Computed values

Calculations on antifluorite lithium telluride (111) (14.9 Å thick layer) with GGA-PBEsol yield a surface energy per unit area of 0.3 J/m2.
In experiments on Cs2SnCl6 (Fm-3m), the band gap is 3.9 eV (vacancy-ordered double perovskite). With HSE, we obtain for vacancy-ordered double perovskite Cs2SnCl6 (space group Fm-3m) a calculated widest band gap in the vicinity of the Fermi level of 4.017 eV and a calculated E_gap (HOMO-LUMO) of 4.017 eV.
Calculations on a neutral Ga vacancy defect (Vac(Ga)) (site 5 of 5) in AlGa5P6 (space group Pm, #6) (24 atoms per supercell) with GGA-PBEsol yield an average outward relaxation of the first-neighbor shell around the defect of -0.114 angstrom and a maximum atomic displacement in the host lattice of 0.163 angstrom.
Experimentally, bulk Zn2SiO4 (willemite, R-3) has a band gap of 5.4 eV. With DFT-LDA, we obtain for the (010) surface plane of zinc silicate (Zn2SiO4) (space group Pbam, #55) (14.0 Å thick layer) a calculated minimum direct band gap of 2.248 eV.
With DFT-LDA, we obtain for a 2D form of CdMoO6Te (space group P-421m, #113) (2L) an ionisation energy of 8.1 eV.
With r²SCAN, we obtain for ordered Ta0.5Nb0.5P (010) (space group Pmm2, #25) (8.3 Å thick layer) a surface energy per unit area of 2.8 J/m2.
Calculations on the (110) surface plane of titanium disulfide (TiS2) (space group I-42d, #122) (9.5 Å thick layer) with GGA-PBE yield an ionisation energy of 6.5 eV.
Calculations on a substitutional Hf impurity at the Sc site (Hf(Sc)) in Ni2Sc (space group Fd-3m, #227) (12.5% Hf doping) with GGA-PBEsol (remark: doubtful: the average over energy may be far from the value at the Fermi level itself, and can even change the other way) yield an electronic DOS in a window of about ±0.4 eV centered on the Fermi energy of 0.768 states/eV per atom.
Calculations on LaNi2P2 (100) (space group I4/mmm, #139) (5.9 Å thick layer) with SevenNet-l3i5 (machine-learned potential) yield a surface energy per unit area of 1.0 J/m2.
With PET-MAD-S 1.6 (machine-learned potential), we obtain for CsF6RbZr (space group P3m1, #156) a modulus of rigidity (Hill average) of 13.40 GPa, a polycrystalline Young's modulus (Hill) of 34.59 GPa, a highest Gamma-point phonon wavenumber of the calculated cell of 561.1 cm^-1, a mixing energy relative to Cs2ZrF6 and Rb2ZrF6 in the P-3m1 structure of 6.797 meV/atom, a Voigt-Reuss-Hill Poisson ratio ν_VRH of 0.291 and a polycrystalline longitudinal elastic wave velocity v_l of 3.276 km/s.
With HSE, we obtain for a 2D form of BiSbTe3 (space group R3m, #160) (3L) a calculated band-gap energy of 0.6 eV.
Experiment gives bulk AgGaS2 (I-42d) a band gap of 2.73 eV (direct). Calculations on the (110) surface of chalcopyrite AgGaS2 (space group I-42d) (4.1 Å film) with HSE06@PBE yield a calculated band-gap energy of 3.5 eV.
Calculations on IrO4W (space group P21/c, #14) with r²SCAN yield a cell volume per atom of 11 A^3/atom.
With HSE06@PBE, we obtain for H4K2Pt (100) (space group I4/mmm, #139) (5.7 Å thick layer) a calculated minimum direct band gap of 4.262 eV.
With PW91, we obtain for lithium thiogallate (LiGaS2) (space group P-3m1, #164) a hole effective mass (harmonic mean over directions) of 0.537 m₀.
With GGA-PBE, we obtain for GeO8SiSn2 (space group P1, #1) an E_f of -1.7 eV/atom.
With LAK, we obtain for BiNaSeTe (11-20) (space group R3m, #160) (4.4 Å thick layer) an ionisation energy of 5.0 eV.
With CHGNet 0.3.0 (machine-learned potential), we obtain for ordered Al0.75In0.25P (space group P-43m, #215) a cell volume per atom of 22 A^3/atom.
Calculations on a substitutional Au impurity at the Cu site (Au(Cu)) in CoCuO4 (space group Cmmm, #65) (1/4 substitution) with GGA-PBEsol yield an a-axis length of 6.096 angstrom, a lattice parameter b of 6.246 angstrom, a unit-cell parameter c of 2.946 angstrom, a mean dopant-site bond length (CN = 6) of 1.986 angstrom and a lattice volume change on a per-atom basis of 3.214 %.
Calculations on CuAl2-type NiTa2 (101) (5.8 Å thick layer) with r²SCAN yield an electronic DOS in a window of about ±0.2 eV centered on the Fermi energy of 1.084 states/eV per atom.
Experiment gives Al2O3 (phase not stated) a mean surface energy of 0.905 J/m² (face). With SevenNet-l3i5 (machine-learned potential), we obtain for theta-alumina (110) (8.6 Å thick layer) a surface energy per unit area of 1.8 J/m2.
With GGA-PBEsol, we obtain for a substitutional Cd impurity at the Cu site (Cd(Cu)) in copper diselenide (CuSe2) (space group Pnnm, #58) (1/8 substitution) an energy of substitution of -0.3 eV.
In the lab, the (110) surface of GaSb (F-43m) shows an ionisation energy of 4.76 eV (single crystal, (110) face, photoelectric threshold). With PBE+D3, we obtain for zinc-blende gallium antimonide (110) (8.8 Å thick layer) an ionisation energy of 4.6 eV.
With DFT-LDA, we obtain for Sb substituting for S (site 1 of 3) in TiSnS3Se (space group P3m1) (under +1.6% of biaxial strain in the (0001) plane, 1 in 12) a calculated E_gap (HOMO-LUMO) of 0.000 eV.